{"formula": "TaNbGe", "sg": "Pnma", "xc": "SevenNet-l3i5 (machine-learned potential)", "shear modulus (Hill average) [GPa]": 59.88, "Young's modulus (Hill average) [GPa]": 162.5, "Poisson's ratio (Hill average)": 0.357, "longitudinal speed of sound in a polycrystal [km/s]": 4.933, "transverse speed of sound in a polycrystal [km/s]": 2.329, "elastic Debye temperature [K]": 301.3}
{"formula": "Cs4HCl2Br", "sg": "P2/m, #10", "case": "rubidium at the cesium position (next to 2 Br, 3 Cl and 1 H), 1 in 16", "xc": "vdW-DF", "remark": "doubtful: it includes the strain energy of another functional's geometry", "substitution energy [eV]": 0.2}
{"formula": "Ga2AlAsSb2", "sg": "P2", "case": "Ge substituting for Sb (site 3 of 3), 1 in 8", "xc": "mBEEF", "remark": "doubtful: it includes the strain energy of another functional's geometry", "substitution energy [eV]": 0.8}
{"formula": "Hf2PtGa2", "sg": "C2/m", "case": "(001) surface, 8.6 Å film", "xc": "r2SCAN", "density of states within about 0.2 eV of the Fermi level [states/eV per atom]": 0.525}
{"formula": "La2Rh4GaAs3", "sg": "C222, #21", "case": "palladium at the rhodium position (site 2 of 3), 1 in 12", "xc": "HSE06", "density of states within about 0.4 eV of the Fermi level [states/eV per atom]": 0.443}
{"formula": "NbRh", "sg": "P4/mmm", "case": "Ta substituting for Rh, 1 in 16", "xc": "OFR2", "density of states within about 0.4 eV of the Fermi level [states/eV per atom]": 0.803}
{"formula": "Ge3Si7", "sg": "I-4m2, #119", "case": "neutral silicon vacancy (site 2 of 4), 50-atom cell, Si-rich", "xc": "PBEsol", "formation energy [eV]": 3.5}
{"formula": "CsRbSnI6", "sg": "F-43m", "case": "Fe substituting for Sn, 1 in 4", "xc": "TPSSh", "largest spin moment on one atom [μB]": 3.543}
{"formula": "LiVF4", "sg": "Cmmm, #65", "case": "(010) surface plane, 10.0 Å film", "xc": "WC", "work function [eV]": 5.1}
{"formula": "Ge2PtS2Te2", "case": "neutral Pt vacancy in a sheet, 35-atom cell, from the pure elements", "xc": "MACE-MPA-0 (machine-learned potential)", "remark": "doubtful: it relaxed to a cell whose proportions differ from the given one's by over 8%", "formation energy [eV]": 1.4}
{"formula": "Ir4Rh", "sg": "R-3m, #166", "case": "(10-11) surface plane, 7.0 Å film", "xc": "HSE06", "remark": "doubtful: it includes the strain energy of another functional's geometry", "surface energy [J/m²]": 3.1}
{"formula": "Fe2Pt5Ni7", "sg": "P4/mmm, #123", "xc": "PBEsol", "density of states within about 0.4 eV of the Fermi level [states/eV per atom]": 1.316, "spin polarisation near the Fermi level [%]": -38.45, "largest spin moment on one atom [μB]": 2.776}
{"formula": "CdAl2SnO6", "sg": "R3, #146", "case": "sodium at the cadmium position, 1 in 7", "xc": "HSE06", "computed widest gap near the Fermi level [eV]": 3.844, "computed gap between filled and empty levels [eV]": 0.000, "largest spin moment on one atom [μB]": 0.040}
{"formula": "PbFe2HfO6", "sg": "Pmn21", "xc": "MS-B86bl", "remark": "not the ground state", "largest spin moment on one atom [μB]": 4.115}
{"formula": "IrAsTe", "sg": "Pca2_1, #29", "case": "(010) surface plane, 6.2 Å film", "xc": "HSE06+BSE", "binding energy of the lowest direct exciton [eV]": 0.385, "energy of the lowest bright exciton [eV]": 1.145}
{"formula": "magnesium tetraphosphide", "sg": "P-1, #2", "xc": "PBEsol", "computed widest gap near the Fermi level [eV]": 0.354, "computed gap between filled and empty levels [eV]": 0.354}
{"formula": "CoPt2Pd", "sg": "R-3m, #166", "case": "(11-20) surface plane, 6.8 Å film", "xc": "HSE12", "computed band gap [eV]": 0.0}
{"formula": "Ta3Al2C", "sg": "P4_132, #213", "xc": "SCAN+rVV10", "formation energy [eV per atom]": -0.5}
{"formula": "MgIrCuAl", "sg": "F-43m, #216", "case": "neutral aluminum vacancy, 32-atom cell, from the pure elements", "xc": "MS-B86bl", "remark": "doubtful: it includes the strain energy of another functional's geometry", "formation energy [eV]": 3.1}
{"formula": "Ba2ZrTaO6", "sg": "Fm-3m, #225", "xc": "SG4", "bulk modulus [GPa]": 177}
{"formula": "MnRuCoSi", "sg": "F-43m, #216", "xc": "PBEsol+DMFT", "largest lasting moment of a d shell in the paramagnet [μB]": 3.336, "largest instantaneous moment of a d shell [μB]": 3.538}
{"formula": "D022 TaPd3", "case": "tin at the tantalum position, 11.1% Sn", "xc": "HSE06", "density of states within about 0.4 eV of the Fermi level [states/eV per atom]": 0.284}
{"formula": "TiNbMoZn", "sg": "P4mm, #99", "case": "(110) surface plane, 9.2 Å film", "xc": "PBEsol", "surface energy [J/m²]": 2.3}
{"formula": "Sn2PtS6", "sg": "R-3, #148", "xc": "r2SCAN+rVV10", "remark": "doubtful: it includes the strain energy of another functional's geometry", "formation energy [eV per atom]": -0.6}